Task: estimate the DFT (PBEsol) result for Hf3Zr2O4N (R3m).
Answer: formation energy -2.26 eV per atom

Q: What does PET-OMat-S (machine-learned potential) give for PdPt2 intermetallic (No. 71)?
A: The formation energy is -0.03 eV per atom.

Task: estimate the PBE+D3(BJ) result for Ba3P2SZn (No. 123).
Answer: formation energy -1.29 eV per atom

Task: estimate the DFT (PBEsol) result for PtCo3Ge4 (Pm).
Answer: formation energy -0.35 eV per atom

Task: estimate the DFT-LDA result for an isolated sheet of S3SiZn.
Answer: formation energy -0.55 eV per atom

Task: estimate the r2SCAN meta-GGA result for TiVZn6 intermetallic (No. 123).
Answer: formation energy -0.15 eV per atom

Task: estimate the DFT (PBEsol) result for barium titanium oxide (BaTiO3) (No. 38).
Answer: formation energy -3.23 eV per atom
When BaTiO3 (α) is measured, the formation enthalpy is -1651.8 kJ/mol, or -3.424 eV/atom (298 K).

Task: estimate the PET-MAD-S 1.6 (machine-learned potential) result for aluminum sulfide (Al3S4) (No. 227).
Answer: formation energy -1.10 eV per atom

Task: estimate the MACE-MPA-0 (machine-learned potential) result for potassium lanthanum titanium oxide (KLaTi2O6) (No. 123) (relaxed from the Cm phase).
Answer: formation energy -3.20 eV per atom

Task: estimate the PBE+U result for NiZrTa2O8 (P2).
Answer: formation energy -3.15 eV per atom

Task: estimate the DFT (PBE) result for gallium aluminum nitride (GaAlN2) (No. 156) (remark: doubtful: it includes the strain energy of another functional's geometry).
Answer: formation energy -0.84 eV per atom

Task: estimate the revPBE result for a sheet of CoCl2.
Answer: formation energy -0.64 eV per atom